Calculated properties

Q: What does HSE06+D3 give for ZnGaAsS in R3m?
A: The volume is 20.7 Å³/atom.

Task: estimate the r2SCAN+U+rVV10 result for Cs2V5O13 in I4mm.
Answer: volume 17.0 Å³/atom

Task: estimate the r²SCAN result for LaMnSi in P4/nmm.
Answer: volume 22.2 Å³/atom

Q: What does r²SCAN give for NdMnO4 in P21/c?
A: The volume is 13.1 Å³/atom.